First-principles data

PET-OMat-S (machine-learned potential) run on tetragonal Ir₂NbAlCa in I4̄m2, No. 119 finished: incompressibility = 131 GPa
GGA-PBEsol run on orthorhombic Al₃NPAs in Imm2, No. 44 finished: incompressibility = 102 GPa